Simulation summary

formula	space group	system	theory	remark	result
beta-silicon nitride	No. 176	interstitial tantalum, charge +3, spin 1, about S6 symmetry, nucleus: Si with 4 N at 1.72 to 1.75 Å, 4.55 Å from the atom with the most spin, mean of 6 alike	DD-PBE0 on HSE06 geometries	the isotropic part lacks core polarization	isotropic ²⁹Si hyperfine parameter A_iso -0.38 MHz; A_dip(²⁹Si) (A∥ = A_iso + 2A_dip) -0.13 MHz
gas-phase reaction ZnCl2(NH3) → ZnCl2 + NH3	-	-	a collision-limit estimate on r²SCAN-D4//PBE0-D3(BJ)	not checked against measurements	log₁₀ of the upper-bound high-pressure-limit rate coefficient in s⁻¹ at 200 °C 5.7; log₁₀ of the upper-bound high-pressure-limit rate coefficient in s⁻¹ at 300 °C 7.3; log₁₀ of the upper-bound high-pressure-limit rate coefficient in s⁻¹ at 400 °C 8.5
the gas-phase dissociative electron attachment e⁻ + YBr2(NH2) → YBr2⁻ + NH2	-	-	ωB97M-V//ωB97X-D3(BJ)	not checked against measurements	reaction threshold energy from thermochemistry at 0 K 2.70 eV
low-density amorphous structure of InGaZnO4 at 5.24 grams per cubic centimetre	-	O atom (of a hydroxyl; neighbours Zn at 1.96 Å (which has 4 O), Zn at 2.01 Å (4 O); H at 0.967 Å; 0.97 Å from the defect) at interstitial H (charge -1; as a hydroxyl; nearest metals Zn at 2.4 Å, Zn at 2.4 Å, Ga at 2.7 Å, In at 3.0 Å and Zn at 3.4 Å)	LAK on r²SCAN geometries	such values missed their lab check; a learned potential made the glass; metals trap two of the electrons, and in HSE06 such forms are almost never as stable as charge +1; includes a lasting rearrangement of the glass	¹⁷O quadrupolar coupling constant C_Q -6.99 MHz; asymmetry η_Q of the quadrupole coupling tensor 0.28